Computed values

compound	space group	case	functional	remark	result	measured
InSc2YN	P4/mmm	-	MACE-MPA-0 (machine-learned potential)	-	min. optical phonon freq. at Γ (imag. as negative) 95.10 cm-1	-
FePtPdNi5	P4/mmm	-	PET-OMat-S (machine-learned potential)	-	min. optical phonon freq. at Γ (imag. as negative) 111.3 cm-1	-
Sr5CaO6	C2/m	-	rigid-ion Morse (force field)	-	min. optical phonon freq. at Γ (imag. as negative) 118.1 cm-1	-
Ag6Pd2Cr	C2/m	-	MACE-MPA-0 (machine-learned potential)	-	min. optical phonon freq. at Γ (imag. as negative) 88.89 cm-1	-
Pb2In2KCs	P4mm	-	PET-MAD-S 1.6 (machine-learned potential)	-	min. optical phonon freq. at Γ (imag. as negative) 30.98 cm-1	-
Sr2TeI2	R-3m	-	BEEF-vdW	-	min. optical phonon freq. at Γ (imag. as negative) 40.43 cm-1	-
YIn3Sc2N6	P3m1	-	PBEsol	-	min. optical phonon freq. at Γ (imag. as negative) 67.37 cm-1; one-third of the trace of the high-frequency dielectric tensor 9.524; n_∞ (orientational average) 3.086	-
BiGaPd2Hf2	P-4m2	-	PBEsol	-	min. optical phonon freq. at Γ (imag. as negative) 86.30 cm-1	-
TlScK2Br6	R3	-	PET-MAD-S 1.6+D3(BJ) (machine-learned potential)	-	min. optical phonon freq. at Γ (imag. as negative) 18.49 cm-1	-
EuPt4Ag	F-43m	-	PET-OMat-S (machine-learned potential)	not the ground state	min. optical phonon freq. at Γ (imag. as negative) 46.54 cm-1	-
SiH8	I-4m2	-	rev-vdW-DF2	-	min. optical phonon freq. at Γ (imag. as negative) 97.17 cm-1	-
fluorite-type silica	Fm-3m	-	PBEsol	-	min. optical phonon freq. at Γ (imag. as negative) 286.8 cm-1; one-third of the trace of the high-frequency dielectric tensor 4.356; n_∞ (orientational average) 2.087; signed birefringence (n_ε − n_ω) 0.000	SiO2 (amorphous): electronic permittivity 2.25; SiO2 (phase not stated): size of the birefringence 0.009; SiO2 (tridymite): refractive index 1.47 (at 589 nm)
B2 GaRu	-	biaxial ε_∥ = +1.5%, (001) plane	r2SCAN	doubtful: the result may have an error that comes from the set-up or the analysis	min. optical phonon freq. at Γ (imag. as negative) 210.1 cm-1	-
Pb4FeS2Te3	I4mm	-	PET-OMat-S (machine-learned potential)	-	min. optical phonon freq. at Γ (imag. as negative) -93.68 cm-1	-
Pt2Co20FeMn	Amm2	-	SevenNet-0 (machine-learned potential)	-	min. optical phonon freq. at Γ (imag. as negative) -56.17 cm-1	-
CuPdPtMn	F-43m	-	PET-OMat-S (machine-learned potential)	not the ground state	min. optical phonon freq. at Γ (imag. as negative) 125.5 cm-1	-